## Pu₂HBr₃ in C2/m, no. 12
r2SCAN+rVV10 results
magnetic moment per atom: 0.00 μB per atom

## Fe₆NiPt₅ in Immm, no. 71
r2SCAN results
magnetic moment per atom: 1.78 μB per atom

## Mn₂Ta₂O₇ in C2/m, no. 12
r2SCAN+U results
magnetic moment per atom: 0.00 μB per atom

## La12Co6Zn in Im-3
r2SCAN results
magnetic moment per atom: 0.05 μB per atom